DFT results

Crystal	Space group	System	Method	Remark	Result
AlBP2	P3m1, trigonal	lattice parameters set to GaBP2 values	PET-OMat-S (machine-learned potential)	-	lowest optical phonon at the zone centre (negative if imaginary) 77.33 cm⁻¹
WSn2	I4/mcm, tetragonal	-	hybrid DFT (HSE06)	without LO-TO splitting	highest zone-center phonon 200 cm-1
SnGeSi	P-3m1	-	DFT (LDA)	-	density of states within about 0.2 eV of the Fermi level 0.050 states/eV per atom
27R-SiC	R3m	+1.5% uniaxial strain along [1-100]	non-SCC DFTB (tight binding)	-	lowest optical phonon at the zone centre (negative if imaginary) 100.5 cm⁻¹
Pb4CdSe5	R-3m, rhombohedral	-	DFT (r2SCAN)	doubtful	electron effective mass 0.16 m_e
Sr2PdCu	R3m, rhombohedral	under biaxial strain of -3% in the (11-20) plane	DFT (r2SCAN)	-	volume 31.0 Å³/atom
SrAg2Sn3	P6/mmm	-	HSEsol	-	bulk modulus 59 GPa
Rh2B	Pnnm, orthorhombic	-	hybrid DFT (HSE06)	-	density of states within about 0.2 eV of the Fermi level 0.520 states/eV per atom
La4Sc	R-3m	at 2 GPa	r2SCAN+SOC	-	density of states within about 0.2 eV of the Fermi level 1.459 states/eV per atom
Cs2PdBr3Cl	Amm2, orthorhombic	-	DFT (r2SCAN)	-	computed band gap 1.73 eV
Ga5AlP4Sb2	Pmm2	-	DFT (r2SCAN)	-	lattice constant a 4.014 Å; lattice constant b 12.06 Å; lattice constant c 5.676 Å; density 4.489 g/cm³; mean distance to the nearest neighbour 2.419 Å
Mg2CdZnO4	P4mm, tetragonal	under biaxial strain of -4.5% in the (001) plane	DFT-PBEsol	-	volume 10.8 Å³/atom